WVSi<sub>2</sub> (P-6m2) / DFT-PBEsol / K<sub>0</sub>: 204 GPa
TiAlC<sub>2</sub> (P-6m2) / PET-OMat-S (machine-learned potential) / K<sub>0</sub>: 173 GPa
TaW<sub>3</sub>Rh<sub>2</sub> (Cmmm) / PET-OMat-S (machine-learned potential) / K<sub>0</sub>: 263 GPa
AuSiAs (R3m) / PET-OMat-S (machine-learned potential) / K<sub>0</sub>: 58 GPa
Ti<sub>2</sub>Pd<sub>2</sub>GeSi (R3m) / B3LYP / K<sub>0</sub>: 141 GPa
Ga3AlBSb5 (Imm2) / DFT-PBEsol / K<sub>0</sub>: 59 GPa
CsKCdO<sub>2</sub> (C2/m) / DFT-PBEsol / K<sub>0</sub>: 26 GPa
PtRhCu<sub>10</sub> (C2/m) / SevenNet-l3i5 (machine-learned potential) / K<sub>0</sub>: 164 GPa
BeCd<sub>3</sub>SeTe<sub>3</sub> (Amm2) / MACE-MPA-0 (machine-learned potential) / K<sub>0</sub>: 43 GPa
VZr<sub>2</sub>TiN<sub>4</sub> (Cmmm) / DFT-PBEsol / K<sub>0</sub>: 267 GPa
TaNbSi<sub>2</sub>As<sub>2</sub> (P4mm) / PET-OMat-S (machine-learned potential) / K<sub>0</sub>: 158 GPa
K<sub>2</sub>MgI<sub>4</sub> (I4/mmm) / DFT-PBEsol / K<sub>0</sub>: 15 GPa
Ag<sub>2</sub>CdGeSe<sub>2</sub>S<sub>2</sub> (P1) / DFT-PBEsol / K<sub>0</sub>: 55 GPa
ScIn<sub>2</sub>Ga<sub>2</sub>N<sub>5</sub> (R3m) / MACE-MPA-0 (machine-learned potential) / K<sub>0</sub>: 119 GPa
Ti<sub>2</sub>VC<sub>3</sub> (Immm) / hybrid DFT (HSE06) / K<sub>0</sub>: 299 GPa
LuSc<sub>3</sub>In<sub>4</sub> (I4/mmm) / PET-MAD-S 1.6 (machine-learned potential) / K<sub>0</sub>: 55 GPa
Ca2STe (R-3m) / PET-OMAD-S (machine-learned potential) / K<sub>0</sub>: 49 GPa
Zr<sub>3</sub>InB (Pm-3m) / hybrid DFT (HSE06) / K<sub>0</sub>: 123 GPa
HfZr<sub>2</sub>Co<sub>6</sub>Sn<sub>3</sub> (Immm) / DFT-PBEsol / K<sub>0</sub>: 176 GPa
Ir5Rh3 (P4/mmm) / SevenNet-l3i5 (machine-learned potential) / K<sub>0</sub>: 298 GPa
Cu2InAlSeS3 (P1) / PET-MAD-S 1.6 (machine-learned potential) / K<sub>0</sub>: 71 GPa
BaLaAg2Zn2 (P-3m1) / hybrid DFT (HSE06) / K<sub>0</sub>: 38 GPa
Hf<sub>2</sub>PdPt<sub>3</sub>Au<sub>2</sub> (C222) / PET-OMAD-S (machine-learned potential) / K<sub>0</sub>: 206 GPa
BaPtF6 (R-3m) / SevenNet-l3i5 (machine-learned potential) / K<sub>0</sub>: 45 GPa
Ti<sub>4</sub>P<sub>5</sub> (I4/m) / PET-OMat-S (machine-learned potential) / K<sub>0</sub>: 101 GPa
TiMo<sub>2</sub> (Fd-3m) / DFT-PBEsol / K<sub>0</sub>: 208 GPa
SrZrNi<sub>2</sub> (P4/mmm) / PET-OMat-S (machine-learned potential) / K<sub>0</sub>: 68 GPa
In<sub>4</sub>P<sub>3</sub>Te (Pm-3m) / DFT (LDA) / K<sub>0</sub>: 78 GPa
Be<sub>2</sub>Si<sub>2</sub>PBi<sub>3</sub> (C2) / PET-OMat-S (machine-learned potential) / K<sub>0</sub>: 55 GPa
Ag<sub>2</sub>HgCl<sub>3</sub>I (P1) / DFT-PBEsol / K<sub>0</sub>: 15 GPa
IrRu (Pmma) / DFT-PBEsol / K<sub>0</sub>: 373 GPa
HgHfPd (P4/nmm) / DFT-PBEsol / K<sub>0</sub>: 113 GPa